LiF (211) [Fm-3m, #225], 15.5 Å slab model cleaved along a stepped path, 5.64 Å by 6.91 Å cell, F atom 1.35 Å deeper than the atom nearest the vacuum
functional: r2SCAN meta-GGA
remark: the clean faces are a reconstruction, which may need heat to form
net Bader charge: -0.91 e
d_min(F-Li): 1.937 Å

substitutional Zn at the B site with an adjacent H adatom in a freestanding h-BN monolayer
functional: HSE06 hybrid DFT
remark: such sites, shapes and spins missed their lab check
net Bader charge of Zn in the -1 charge state: 0.55 e
nearest-neighbor H–N distance in charge state -1: 1.01 Å
net Bader charge of H in the -1 charge state: 0.45 e
net spin magnetic moment (q = -2): 0.0 μ_B
nearest-neighbor Zn–H distance in charge state -2: 1.60 Å
net Bader charge of Zn in the -2 charge state: 1.03 e

the reaction HCOOH* → HCOO* + H* on Rh(111) precovered with 1.9 acac per nm², 1.57 nm² cell, acac: acetylacetonate
functional: harmonic transition-state theory on r2SCAN+rVV10//rev-vdW-DF2
remark: the same calculation in rev-vdW-DF2 missed its lab check on clean surfaces' barriers; the slab's lower magnetic state isn't used
log10 k_fwd (s⁻¹) at 200 °C: 11.9
log10 k_fwd (s⁻¹) at 300 °C: 12.1
log10 k_fwd (s⁻¹) at 400 °C: 12.3
300 °C reverse rate constant per site at unit coverages, log10(k/s⁻¹): 5.9

amorphous InGaZnO4 surface model (OH coverage = 6.9 nm⁻²), band of the bend of OH bonded to Ga (the higher in wavenumber of 2 such; one mode per cell) at the reacting site before the step O-H* + HfCl4 → O-HfCl3* + HCl, lateral cell size 1.2 nm²
functional: r2SCAN+rVV10
remark: not checked against measurements; one small patch, and a learned potential made the glass
absolute IR intensity A per cell (E-field perpendicular to the surface): 19 km/mol